Simulation summary

Compound & Case & Theory & Remark & Lower transverse-mode frequency of chlorine in the rigid-lattice approximation [cm⁻¹] & Cl local vibrational mode (LVM) frequency, higher of two normal to the migration path, host frozen [cm⁻¹] \\
\hline
transition state for diffusion of Cl into the Al-terminated γ-TiAl(110) surface & indices of the four-atom cell, 1.5 Cl atoms/nm², between its most stable site up to 2.15 Å deep and that 2.15 to 5 Å deep & rev-vdW-DF2 & the saddle leads to a state with a displaced host atom & 170 & 390 \\